Simulation summary

At the HSE06 with spin-orbit coupling level, CaPbSe2 (#123) shows a theoretical energy gap of 0.23 eV.